Computed values

P on Si's site next to Sn on Si's site in α-quartz SiO2 in P3221 (charge +1, C1 symmetry) was studied in r2SCAN, where its mean P–O distance (defect P to 4 O neighbours) equals 1.533 angstrom and its net spin magnetic moment equals 0 Bohr magnetons.
Within RPBE at r2SCAN's lattice, a substitutional phosphorus impurity at the hafnium site in monoclinic hafnium(IV) oxide in P2_1/c, monoclinic (charge state +1, C1 symmetry) is found to have a mean P–O distance (defect P to 4 O neighbours) of 1.578 angstrom.